crystal, system, method, remark, result
"I-covered ZrN(100) at a coverage of 4.8 I atoms/nm², starting from the clean surface", "reaction HI(g) → I(surface) + 1/2 H2(g), in-plane supercell area: 0.84 nm2", RPBE//r2SCAN+rVV10, not checked against measurements, mean ΔE_rxn from zero up to this coverage -1.70 eV
amorphous InGaZnO_x (In/Ga/Zn molar ratio 1/3/2), "H atom (neighbours Ga at 1.57 Å (which has 3 O), Zn at 2.08 Å (4 O); nearest O at 2.53 and 2.82 Å) at an O vacancy holding one H (charge +1; as H on metal; the missing O was bonded to 2 Ga and 1 Zn; nearest metals Ga at 1.8 Å, Zn at 2.0 Å, Ga at 2.8 Å, Zn at 3.3 Å and Ga at 3.5 Å)", LAK on r2SCAN geometries, "such values missed their lab check, which had only other elements; a learned potential made the glass; includes a lasting rearrangement of the glass", ²H quadrupole coupling C_Q (eQV_zz/h) 0.083 MHz; quadrupole asymmetry parameter η 0.14